Within r2SCAN, Al₁₂W in Im3̄, No. 204 is found to have an electron phonon coupling lambda of 0.30, a three lowest branches share of lambda of 14 %, a superconducting temperature of 0.00 K, a superconducting temperature anisotropic of 0.00 K, a Sommerfeld coefficient with phonon enhancement of 10 mJ/(K² mol of formula units) and a states of both spins at Fermi level of 0.25 per eV per atom.
Holes in Ca₅Ge₂N₆ in C2/c, No. 15 was studied in HSE06 with spin–orbit coupling, where its Seebeck coefficient at 300 K (doping 1e+18 per cm³) equals 613 μV/K, its Seebeck coefficient at 300 K (doping 1e+19 per cm³) equals 415 μV/K, its Seebeck coefficient at 300 K (doping 1e+20 per cm³) equals 221 μV/K and its Seebeck coefficient at 300 K (doping 1e+21 per cm³) equals 64 μV/K.
Within r2SCAN+U+rVV10, Cs3V2Br9 in P63/mmc is found to have a theoretical least direct gap of 1.20 eV.
Al₃Au₄ in I4/mmm, No. 139 was studied in PBEsol with spin–orbit coupling, where its plasma energy (a) equals 4.9 eV and its plasma energy (c) equals 3.7 eV.